First-principles data

r²SCAN+rVV10 run on RbAuH2F8 (C2/m) finished: b-axis electron effective mass = 4.4 m₀, electron mass parallel to the a-axis = 8.6 m₀